Calculated properties

monoclinic Tl2GaF8 (thallium gallium fluoride) (C2/m) was studied in r2SCAN, where its daylight through a 10 nm film equals 99 %, its width of hyperbolic range equals 0.40 eV and its mean interband ε2 from 800 to 2500 nm equals 3.0.
Yb5Ag3 (I4/mcm) was studied in r2SCAN, where its daylight through a 10 nm film equals 34 %, its width of hyperbolic range equals 0.00 eV and its mean interband ε2 from 800 to 2500 nm equals 46.
Sr2Ag3AuZn4 (P-4m2) was studied in r2SCAN, where its daylight through a 10 nm film equals 33 %, its width of hyperbolic range equals 0.00 eV and its mean interband ε2 from 800 to 2500 nm equals 35.
rhombohedral Mg-Au-Ga compound Mg4AuGa (R-3m) was studied in r2SCAN, where its daylight through a 10 nm film equals 49 %, its width of hyperbolic range equals 0.00 eV and its mean interband ε2 from 800 to 2500 nm equals 41.
Within r2SCAN, hexagonal Ca-Ag compound CaAg3 (P63/mmc) is found to have a daylight through a 10 nm film of 54 %, a width of hyperbolic range of 0.00 eV and a mean interband ε2 from 800 to 2500 nm of 37.
Within r2SCAN, Sr3Ca2Au (Immm) is found to have a daylight through a 10 nm film of 63 %, a width of hyperbolic range of 0.00 eV and a mean interband ε2 from 800 to 2500 nm of 28.
tetragonal Y5PSe4 (I4/mmm) was studied in r2SCAN, where its daylight through a 10 nm film equals 72 %, its width of hyperbolic range equals 0.16 eV and its mean interband ε2 from 800 to 2500 nm equals 9.9.
monoclinic AuSc6Se5 (gold scandium selenide) (C2/m) was studied in r2SCAN, where its daylight through a 10 nm film equals 49 %, its width of hyperbolic range equals 0.00 eV and its mean interband ε2 from 800 to 2500 nm equals 30.